Calculated properties

Crystal	Symmetry	System	Theory	Defect formation energy ΔH_D,q (q = +2, E_F = E_V) [eV]	Defect formation energy ΔH_D,q (q = -1, E_F = E_V) [eV]	Defect formation energy ΔH_D,q (q = -2, E_F = E_V) [eV]
BaGeOF4	Pbcm	Ba vacancy, in the growth that favours it most	r²SCAN with HSE06 band edges	3.74	5.42	7.78